DFT results

DFT (r2SCAN) gives Co₅O₈ (space group F4̄3m) an average discharge voltage to a 0.05 V cutoff vs. Li metal of 1.93 V, a Li storage capacity down to 0.05 V of 1015 mAh/g and a volumetric change when discharged against lithium to a 0.05 V cut-off of 96 %.
r2SCAN+rVV10 predicts that ZrTaSe₄ (space group P2/m) has an average discharge voltage to a 0.05 V cutoff vs. Li metal of 1.19 V, a Li storage capacity down to 0.05 V of 365 mAh/g and a volumetric change when discharged against lithium to a 0.05 V cut-off of 79 %.
r2SCAN+rVV10 gives thiospinel CuZr₂S₄ an average discharge voltage to a 0.05 V cutoff vs. Li metal of 0.95 V, a Li storage capacity down to 0.05 V of 573 mAh/g and a volumetric change when discharged against lithium to a 0.05 V cut-off of 72 %.